Hf2TiInC (space group P2/m, No. 10), indium-site gallium, substitution level 1/6; DFT-r2SCAN; substitution energy: -0.41 eV
BaHfAs2O8 (space group C2/m, No. 12), oxygen-site chlorine (site 2 of 3), substitution level 1/24; DFT-r2SCAN; lattice constant a: 8.744 Å; lattice constant b: 5.566 Å; lattice constant c: 8.011 Å; mean distance from the doped site to its nearest neighbour: 2.635 Å; change in volume per atom: 2.503 %
Fe2Ir5Ni2, film, in (001) orientation,, slab thickness of about 11 Å, indexed in the ordered cell, Fe atoms nearest the surface replaced with Cu; DFT-r2SCAN; net magnetic moment: 0.42 μB/atom
Mn2Pd4InSn (space group R-3m), neutral Sn-on-Mn antisite, 32-atom cell, from the pure elements; DFT-r2SCAN (remark: doubtful: it includes the strain energy of another functional's geometry); formation energy: 1.12 eV
CaMgZn2Se4 (space group Amm2, No. 38); WC; formation energy: -1.00 eV/atom
monoclinic LaTaO4, tantalum-site scandium, substitution level 1/4; SCAN0; theoretical gap between filled and empty levels: 3.047 eV; net spin moment of the cell: 2 μB; largest spin moment on one atom: 0.708 μB
NiCo2S4 (space group I41/amd, No. 141); SCAN; density of states within about 0.4 eV of the Fermi level: 0.531 states/eV per atom
bixbyite In2O3 (space group Ia-3), Fe substituting for In (site 1 of 2), 1 in 16; vdW-DF2; net spin moment of the cell: 5 μB; largest spin moment on one atom: 4.061 μB
Sc6In2N (space group Fm-3m), neutral In interstitial, 36-atom cell; DFT-r2SCAN; density of states within about 0.4 eV of the Fermi level: 0.867 states/eV per atom
La2AuZnSi2 (space group P-6m2, No. 187); r²SCAN+SOC; density of states within about 0.2 eV of the Fermi level: 0.732 states/eV per atom
LaLu2AlO6 (space group Pmn21, No. 31), (110) surface plane, 9.3 Å slab; DFT-HSE06; mean distance to the nearest neighbour: 1.987 Å; distance between the film's outermost nuclei: 9.086 Å; shortest distance between two atoms: 1.808 Å
Ti4C2PSe (space group P-6m2, No. 187), neutral vacant carbon site, 32-atom simulation cell; DFT-r2SCAN; density of states within about 0.4 eV of the Fermi level: 0.439 states/eV per atom
YRuCu (space group C2/m, No. 12), yttrium-site titanium, substitution level 1/12; r²SCAN+SOC; density of states within about 0.4 eV of the Fermi level: 0.661 states/eV per atom
ThFe2Si2 (space group I4/mmm), (100) surface, 4.0 Å film; DFT-PBEsol; density of states within about 0.2 eV of the Fermi level: 0.729 states/eV per atom; spin polarisation near the Fermi level: -14.88 %; largest spin moment on one atom: 0.969 μB
V3SnSe8 (space group P-3m1); r²SCAN+D3(BJ); volume: 21.9 Å³/atom
PtAg2, (10-11) film, about 11 Å thick ({511} on the underlying cubic axes), with Au for the outermost Ag; rev-vdW-DF2; work function: 5.49 eV
Au5InGe (space group P4/mmm, No. 123); r²SCAN+SOC; density of states within about 0.4 eV of the Fermi level: 0.314 states/eV per atom
Cd8S2Se5Te (space group Cm), neutral Se vacancy (site 5 of 5), 32-atom cell; DFT-HSE06; theoretical widest gap near the Fermi level: 1.506 eV; theoretical gap between filled and empty levels: 1.506 eV
SrAl2 (space group P6/mmm); DFT-r2SCAN; density of states within about 0.2 eV of the Fermi level: 0.470 states/eV per atom; mean Fermi velocity: 6.854 10⁵ m/s
Sc2AsTe (space group R-3m), Cl substituting for Te, 1 in 7; DFT (LDA); density of states within about 0.4 eV of the Fermi level: 0.500 states/eV per atom
Ni3Ag3Sn2 (space group R-3m, No. 166), (11-20) surface plane, 6.5 Å slab; DFT-HSE06 (remark: doubtful: it includes the strain energy of another functional's geometry); surface energy: 1.03 J/m2
La2Ni4AgP3 (space group P-4m2, No. 115); PBEsol+DMFT; largest lasting moment of a d shell in the paramagnet: 0.064 μB; largest instantaneous moment of a d shell: 0.993 μB
MgMnIn4Se8 (space group R3m); PBEsol+DMFT; largest lasting moment of a d shell in the paramagnet: 4.437 μB; largest instantaneous moment of a d shell: 4.484 μB
Sc3Rh4Ga (space group R-3m), Cd substituting for Ga, 1 in 4; DFT-r2SCAN; substitution energy: 1.02 eV
beta-Si3N4 (space group P63/m), Ag substituting for Si, 1 in 18; DFT (LDA) (remark: doubtful: the moment doesn't fit the electron count, so bands are partly filled on this k-mesh); net spin moment of the cell: 2.582 μB; largest spin moment on one atom: 0.558 μB
α-PbO2-type SnO2, tin-site copper, substitution level 1/16; DFT-r2SCAN; substitution energy: 6.22 eV
Co7Cu (space group Fm-3m, No. 225), copper-site silver, substitution level 1/4; PBEsol+DMFT; largest lasting moment of a d shell in the paramagnet: 0.863 μB; largest instantaneous moment of a d shell: 1.628 μB
KInAu2I4 (space group I222, No. 23); DFT-HSE06; lattice constant a: 8.530 Å; lattice constant b: 8.654 Å; lattice constant c: 8.968 Å; density: 5.295 g/cm³; mean distance to the nearest neighbour: 2.827 Å; mean distance from In to its 14 nearest neighbours: 4.121 Å
VNi2Ga (space group P63/mmc), neutral Ni vacancy, 32-atom cell, from the pure elements; BEEF-vdW (remark: doubtful: it includes the strain energy of another functional's geometry); formation energy: 0.94 eV
Ti4AuZn (space group P4/mmm, No. 123), (110) surface plane, 4.2 Å slab; DFT-r2SCAN; surface energy: 1.95 J/m2
Tm2Pd2In (space group P4/mbm), (100) surface, 3.8 Å film; DFT-PBEsol; work function: 2.97 eV
InGa7Te3Se5 (space group P3m1), Al substituting for Ga (site 3 of 7), 1 in 21; r²SCAN+D3(BJ); lattice constant a: 3.910 Å; lattice constant c: 33.11 Å; mean distance from the doped site to its 4 nearest neighbours: 2.573 Å; change in volume per atom: 0.070 %